We ran PET-MAD-S 1.6 (machine-learned potential) on the TaNb3AsP3 (010) surface (Cm) (slab thickness = 8.4 Å) and found that its surface energy σ is 2.65 J/m².

When ZrSnGeSi3N8 (R3m) is calculated with PBEsol, the calculated band-gap energy is 0.99 eV.